{"formula": "ZrO2", "sg": "P42/nmc", "case": "(100) surface, 5.4 Å film", "xc": "GGA-PBEsol", "electron affinity [eV]": 2.18, "lab value": "ZrO2 (phase not stated): electron affinity = 2.07 eV"}
{"formula": "La2NbO8Ta", "sg": "P2, #3", "case": "neutral lanthanum vacancy (site 2 of 2), 24-atom cell", "xc": "AM05", "net spin moment of the cell [μB]": 3, "largest spin moment on one atom [μB]": 0.468}
{"formula": "CsCl-type RuSc", "xc": "r²SCAN", "remark": "doubtful", "density of states within about 0.4 eV of the Fermi level [states/eV per atom]": 0.780}
{"formula": "Ru2TaV (110)", "sg": "P4/mmm, #123", "case": "4.1 Å film", "xc": "r²SCAN", "mean distance to the nearest neighbour [Å]": 2.537, "distance between the film's outermost nuclei [Å]": 2.118, "shortest distance between two atoms [Å]": 2.497}
{"formula": "Al2As3Ga (100)", "sg": "Imm2, #44", "case": "8.1 Å film", "xc": "PBE+D3(BJ)", "remark": "doubtful: it includes the strain energy of another functional's geometry", "surface energy [J/m²]": 0.89}
{"formula": "HfNbW4Zr2Si8", "sg": "Pm", "xc": "PET-OMat-S (machine-learned potential)", "transverse speed of sound in a polycrystal [km/s]": 3.078, "elastic Debye temperature [K]": 409.2}
{"formula": "PaPt3 (0001)", "sg": "P6_3/mmc, #194", "case": "5.0 Å film", "xc": "MACE-MPA-0 (machine-learned potential)", "surface energy [J/m²]": 1.24}
{"formula": "CoFeNb8Si2", "sg": "P422, #89", "xc": "GGA-PBEsol", "density of states within about 0.4 eV of the Fermi level [states/eV per atom]": 0.985}